| Compound | Symmetry | Theory | Calculated bandgap energy [eV] |
|---|---|---|---|
| Ni2(SO4)3 | C2/c | HSE06 | 0.35 |
| YCo(CN)6 | P63/mmc | HSE06 | 6.09 |